Simulation summary

monoclinic Ti₁₀CuGa₂Sb₅ (#8), (110) face | r2SCAN+rVV10 | γ_surf: 1.75 J/m2
hexagonal CrWS₄ (#187) | r2SCAN+rVV10 | average volume per atom: 17.6 Å^3/atom
rhombohedral Y₃N₂F₂ (#166) | r2SCAN+D4, for the best-conducting or the mean polarisation | photon energy at which the interband ε2 reaches 1 for the best-conducting or the mean polarization: 1.52 eV | lowest plasmon resonance energy (max-conductivity or avg. polarization): 2.34 eV
orthorhombic AgCdAlTeSe₂ (#20), gap: HSE06, wavelength: 248, period: 100, width: 30, height: 150 | an index that was given by hand (remark: with an index that was given by hand) | WGP extinction ratio at 248 nm: 63.7 dB | film refractive index at 248 nm: 2.76 | optical constant k of the film at 248 nm: 1.61
triclinic ordered Cs₀.₅Li₀.₅BeI₂Cl (#1) | r2SCAN+rVV10 | average volume per atom: 32.1 Å^3/atom
cubic ScVCrSn (#216) | r2SCAN, Reuss's bound at 300 K | bulk modulus in the Reuss approximation at T = 300 K from the r2SCAN meta-GGA: 90.3 GPa
monoclinic Zr₈Re (#12) | Eliashberg theory (on r2SCAN's linear response, with PBEsol's spin-orbit correction) | γ (r2SCAN, with SOC correction if any): 72.00 mJ/(mol K²) | superconducting transition temperature from anisotropic Eliashberg theory in r2SCAN, including any correction for spin-orbit coupling: 14.3 K | electron-phonon coupling constant λ: 1.52 | Tc (isotropic Migdal–Eliashberg): 14.0 K | relative spread of the superconducting gap over the Fermi surface (r2SCAN, with any SOC correction): 32 % | r2SCAN London penetration depth λL in the clean limit, including any SOC correction: 105 nm
triclinic K₃As₄OBr₂Cl₄F₇ (#1) | hybrid DFT (HSE06) | static k value: 10.1